Calculated properties

## tetragonal Fe3MnSe4 in P-42m, No. 111, substitutional phosphorus impurity at the selenium site (PSe), 1 in 16
PBEsol results
substitutional energy: 0.2 eV

## orthorhombic calcium zirconium oxide in Pnma, No. 62, substitutional tantalum impurity at the calcium site (TaCa), 1 in 8
HSE06 results
substitutional energy: 5.8 eV